Computed values

DFT (r2SCAN) gives monoclinic RuGaCa2O6 in P2_1/c, No. 14 (at a temperature of 600 K) a median heat-carrier MFP of 14 nm, a v_median of heat-carrying phonons of 3.8 km s⁻¹ and a τ_median of heat-conducting phonons of 3.0 ps.
DFT (r2SCAN) predicts that rhombohedral potassium iodate in R3c, No. 161 has a frequency of the most intense IR-active phonon of 717 1/cm, a maximum IR mode intensity of 1652 km/mol, an infrared intensity sum of 2414 km/mol and a highest polar LO phonon frequency of 812 1/cm.